Simulation summary

At the HSE06+D3 level, triclinic In$_{2}$SeSH$_{2}$ [P1, no. 1] (1 + 1 superlattice) shows an average electron effective mass of 0.29 m_0.
According to vdW-DF, a sheet of Ni$_{2}$AsSe$_{2}$ (two layers, turned 180°, Se over As) has a calculated band gap of 0.00 eV.